Calculations on diffusion of interstitial carbon in Ta4N5 [I4/m] (on the way C takes a site of N and pushes that atom out, in the slowest direction, within the (001) plane) with r²SCAN + harmonic transition-state theory (remark: not checked against measurements; most of the impurity would be trapped at vacancies, so a measured diffusivity would be lower) yield a common logarithm of the diffusion constant in m² s⁻¹ at 100 °C of -59.9, a common logarithm of the diffusion constant in m² s⁻¹ at 400 °C of -35.5, a common logarithm of the diffusion constant in m² s⁻¹ at 800 °C of -24.1, an effective activation energy of diffusivity, −kB d(ln D)/d(1/T), at 400 °C of 4.07 eV and a log10 D0 (D0 in m²/s, T = 400 °C) of -5.0. Calculations on N migration by the interstitial mechanism in Ta2AlC [P63/mmc] (in the fastest direction, within the (001) plane) with r²SCAN+rVV10 + harmonic transition-state theory on rescaled r²SCAN geometries and vibrations (remark: not checked against measurements; one saddle of the network is mostly a move of host atoms, with an assumed prefactor) yield a common logarithm of the diffusion constant in m² s⁻¹ at 100 °C of -43.5, a common logarithm of the diffusion constant in m² s⁻¹ at 400 °C of -26.7, a common logarithm of the diffusion constant in m² s⁻¹ at 800 °C of -18.9, an effective activation energy of diffusivity, −kB d(ln D)/d(1/T), at 400 °C of 2.79 eV and a log10 D0 (D0 in m²/s, T = 400 °C) of -5.8. Calculations on diffusion of interstitial fluorine in Ta4N3 [I4/mmm] (on the way F takes a site of N and pushes that atom out, in the slowest direction, nearly isotropic) with r²SCAN+rVV10 + harmonic transition-state theory on rescaled r²SCAN geometries and vibrations (remark: not checked against measurements) yield a common logarithm of the diffusion constant in m² s⁻¹ at 100 °C of -41.9, a common logarithm of the diffusion constant in m² s⁻¹ at 400 °C of -26.2, a common logarithm of the diffusion constant in m² s⁻¹ at 800 °C of -19.0, an effective activation energy of diffusivity, −kB d(ln D)/d(1/T), at 400 °C of 2.59 eV and a log10 D0 (D0 in m²/s, T = 400 °C) of -6.8. With r²SCAN + harmonic transition-state theory, we obtain for an excess boron atom in a-TiN (mean over cells, no tunneling) (remark: not checked against measurements; the glass itself settled at a site, which makes this unsure; a most stable site has a host atom moved to another place, and a lower one may have been missed; an unconverged hop may be higher; for H in metallic glasses such barriers are mostly above the measured ones; a learned potential made the glass; may be off by several orders of magnitude) a decadic logarithm of the 25 °C diffusion constant in m²/s of -51.3, a decadic logarithm of the 100 °C diffusion constant in m²/s of -42.3 and a decadic logarithm of the 400 °C diffusion constant in m²/s of -26.5. With r²SCAN + harmonic transition-state theory, we obtain for an excess nitrogen atom in a-Ta50C25N25 (mean over cells, no tunneling) (remark: not checked against measurements; a most stable site has a host atom moved to another place, and a lower one may have been missed; a cell of the glass isn't fully settled; the settled glass's own saddles weren't calculated, which makes the barrier unsure; leaves out a cell with no converged saddle; exchange with the host's own atoms wasn't searched, and may be easier; for H in metallic glasses such barriers are mostly above the measured ones; a learned potential made the glass; may be off by several orders of magnitude) a decadic logarithm of the 25 °C diffusion constant in m²/s of -63.6, a decadic logarithm of the 100 °C diffusion constant in m²/s of -52.1 and a decadic logarithm of the 400 °C diffusion constant in m²/s of -31.8. With r²SCAN+rVV10 + harmonic transition-state theory on rescaled r²SCAN geometries and vibrations, we obtain for diffusion of interstitial helium in CoAl (cobalt aluminide) [Pm-3m] (remark: not checked against measurements; run without spin, though r2SCAN would give the crystal moments; the barrier differs much at the rougher settings that chose the path; most of the impurity would be trapped at vacancies, so a measured diffusivity would be lower) a common logarithm of the diffusion constant in m² s⁻¹ at 100 °C of -10.2, a common logarithm of the diffusion constant in m² s⁻¹ at 400 °C of -8.3, a common logarithm of the diffusion constant in m² s⁻¹ at 800 °C of -7.4, an effective activation energy of diffusivity, −kB d(ln D)/d(1/T), at 400 °C of 0.31 eV and a log10 D0 (D0 in m²/s, T = 400 °C) of -6.0. With PBEsol + harmonic transition-state theory on rescaled r²SCAN geometries and vibrations, we obtain for diffusion of interstitial chlorine in TaSi2 (tantalum disilicide) [P6222] (in the fastest direction, within the (001) plane) (remark: not checked against measurements; one saddle of the network is mostly a move of host atoms, with an assumed prefactor; most of the impurity would be trapped at vacancies, so a measured diffusivity would be lower) a common logarithm of the diffusion constant in m² s⁻¹ at 100 °C of -18.9, a common logarithm of the diffusion constant in m² s⁻¹ at 400 °C of -13.4, a common logarithm of the diffusion constant in m² s⁻¹ at 800 °C of -10.9, an effective activation energy of diffusivity, −kB d(ln D)/d(1/T), at 400 °C of 0.90 eV and a log10 D0 (D0 in m²/s, T = 400 °C) of -6.7. Calculations on an excess helium atom in a-WSi2 (mean over cells, no tunneling) with PBEsol + harmonic transition-state theory on rescaled r²SCAN geometries and vibrations (remark: not checked against measurements; a most stable site has a host atom moved to another place, and a lower one may have been missed; for H in metallic glasses such barriers are mostly above the measured ones; a learned potential made the glass; may be off by several orders of magnitude) yield a decadic logarithm of the 25 °C diffusion constant in m²/s of -47.8, a decadic logarithm of the 100 °C diffusion constant in m²/s of -39.5 and a decadic logarithm of the 400 °C diffusion constant in m²/s of -24.8. With r²SCAN + harmonic transition-state theory, we obtain for diffusion of interstitial carbon in IrO2 (iridium oxide) [P42/mnm] (at rest C takes a site of O and pushes that atom out, in the fastest direction, along [001]) (remark: not checked against measurements; most of the impurity would be trapped at vacancies, so a measured diffusivity would be lower) a common logarithm of the diffusion constant in m² s⁻¹ at 100 °C of -29.7, a common logarithm of the diffusion constant in m² s⁻¹ at 400 °C of -19.5, a common logarithm of the diffusion constant in m² s⁻¹ at 800 °C of -14.8, an effective activation energy of diffusivity, −kB d(ln D)/d(1/T), at 400 °C of 1.68 eV and a log10 D0 (D0 in m²/s, T = 400 °C) of -6.9. With RPBE + harmonic transition-state theory on rescaled r²SCAN geometries and vibrations, we obtain for diffusion of interstitial carbon in TiN (titanium nitride) [Fm-3m] (at rest C takes a site of N and pushes that atom out) (remark: not checked against measurements; a lower path may have been missed; most of the impurity would be trapped at vacancies, so a measured diffusivity would be lower) a common logarithm of the diffusion constant in m² s⁻¹ at 100 °C of -29.9, a common logarithm of the diffusion constant in m² s⁻¹ at 400 °C of -19.7, a common logarithm of the diffusion constant in m² s⁻¹ at 800 °C of -15.0, an effective activation energy of diffusivity, −kB d(ln D)/d(1/T), at 400 °C of 1.69 eV and a log10 D0 (D0 in m²/s, T = 400 °C) of -7.0. Calculations on diffusion of interstitial oxygen in Ti2AlN [P63/mmc] (in the slowest direction, along [001]) with RPBE + harmonic transition-state theory on rescaled r²SCAN geometries and vibrations (remark: not checked against measurements; one saddle of the network is mostly a move of host atoms, with an assumed prefactor) yield a common logarithm of the diffusion constant in m² s⁻¹ at 100 °C of -73.5, a common logarithm of the diffusion constant in m² s⁻¹ at 400 °C of -43.1, a common logarithm of the diffusion constant in m² s⁻¹ at 800 °C of -29.0, an effective activation energy of diffusivity, −kB d(ln D)/d(1/T), at 400 °C of 5.05 eV and a log10 D0 (D0 in m²/s, T = 400 °C) of -5.3. Calculations on diffusion of interstitial chlorine in WC (tungsten carbide) [P-6m2] (at rest Cl takes a site of C and pushes that atom out, in the fastest direction, nearly isotropic) with r²SCAN + harmonic transition-state theory (remark: not checked against measurements; the small cell strains the interstitial, raising its energy; the small cell strains the saddle, raising its energy; a lower path may have been missed; most of the impurity would be trapped at vacancies, so a measured diffusivity would be lower) yield a common logarithm of the diffusion constant in m² s⁻¹ at 100 °C of -72.8, a common logarithm of the diffusion constant in m² s⁻¹ at 400 °C of -43.3, a common logarithm of the diffusion constant in m² s⁻¹ at 800 °C of -29.7, an effective activation energy of diffusivity, −kB d(ln D)/d(1/T), at 400 °C of 4.90 eV and a log10 D0 (D0 in m²/s, T = 400 °C) of -6.7.